ZnInGaO4 (space group R3m), Pt on Zn's site, ordered model, charge +2, 2 unpaired electrons, no free-carrier scattering, 1e20 defects/cm³, averaged over directions by r2SCAN + T-matrix and Boltzmann transport (remark: this method missed its lab check on dopants that give free carriers; the defect's scattering is probably a little low; leaves out scattering by the defect's spin or reorientation; the real, disordered material conducts heat much less well) -> κ_lat at 300 K with the defect modeled as a pure force-constant perturbation 16.0 W/(m K)
SF6 on CH3-passivated amorphous SiO2 with 4.1 Si-bound CH3 groups per square nanometre, coverage 0.69 per nm², intact by r2SCAN+rVV10 (remark: one small patch, and a learned potential made the glass) -> adsorbate net charge from Bader analysis -0.03 e, VL shift upon adsorption 0.02 eV